First-principles data

Calculations on the reaction O-H* + HfCl4 → O-HfCl3* + HCl at a full inhibitor layer of benzotriazole (bound by benzotriazole + OH* → C6H4N3* + H2O; 2.1 per nm²), less one molecule per cell, on amorphous SiO<sub>2</sub> surface with an OH density of 4.1 nm⁻² (cell footprint 1.45 nm², gas pressure set to 10 Pa) with transition-state theory on r2SCAN+rVV10 (remark: not checked against measurements; one patch of a glass that a learned potential made; the reference layer relaxed to a lower form; the slab has a lower form; with estimated vibrations) yield a log10 of the net rate per site in s⁻¹ at 150 °C, ignoring competing reactions of -1.2, a log10 of the net rate per site in s⁻¹ at 250 °C, ignoring competing reactions of 1.5 and a log10 of the net rate per site in s⁻¹ at 350 °C, ignoring competing reactions of 2.0.